Simulation summary

At the DFT (LDA) level, Hg3S2Se (P3m1) (at 4 GPa) (remark: without LO-TO splitting) shows a highest zone-center phonon frequency of 305 cm⁻¹. According to DFT-r2SCAN, Al$_{2}$N$_{6}$Sc$_{3}$Y (C2, no. 5) has a volume of 11 Å³ per atom. According to DFT-PBE, ordered Hg$_{0.5}$Cd$_{0.5}$Se$_{0.5}$Te$_{0.5}$ (Amm2, no. 38) (at the lattice parameters of HgZnSeTe) has a density of states within about 0.2 eV of the Fermi level of 0.249 states/eV per atom and a mean Fermi velocity of 6.778 10⁵ m/s. According to DFT-r2SCAN, FeNi$_{6}$Pt (Cmmm, no. 65) has a formation energy of -0.1 eV per atom. According to DFT-PBE, GeInSc (F$\bar{4}$3m, no. 216) has a density of states within about 0.2 eV of the Fermi level of 0.989 states/eV per atom and a mean Fermi velocity of 4.173 10⁵ m/s. At the DFT (LDA) level, NaCl-type yttrium antimonide (at 4.5 GPa) shows a density of states within about 0.2 eV of the Fermi level of 0.148 states/eV per atom. At the DFT-PBEsol level, cubic perovskite strontium cobaltite (-3% biaxial (001) strain at constant perpendicular cell length) shows a mean distance to the nearest neighbour of 1.995 Å, a shortest distance from O to its first shell of neighbours of 1.832 Å and a longest distance from O to its first shell of neighbours of 1.888 Å. At the DFT-PBE level, AgSe (F$\bar{4}$3m, no. 216) shows a volume of 27 Å³ per atom.